crystal, system, functional, remark, segregation energy from the same defect in bulk CoSi2 (negative if bound) [eV]
diffusion of the Si self-interstitial along the coincidence interface of Si-terminated CoSi2(111) with N-terminated WC-type TaN(0001), "matched at 7:12 surface cells, rotated by 10.9°, TaN strained by -2.2% and -2.2%", DFT-PBEsol, "the same calculation in r2SCAN missed its lab check; an idealized interface; the defect's lowest form includes an antisite, and might come apart; a lower structure may exist; the clean interface may be only metastable", -2.07
diffusion of the Co vacancy along the coincidence interface of Si-terminated CoSi2(111) with Ti(0001), "matched at 7:12 surface cells, rotated by 10.9°, Ti strained by -2.2% and -2.2%", RPBE, "the same calculation in r2SCAN missed its lab check; an idealized interface; may depend on the cell's width; metastable, as the host can rebuild around the defect; not relaxed in its magnetic state; the interface was relaxed in a higher electronic state", -0.26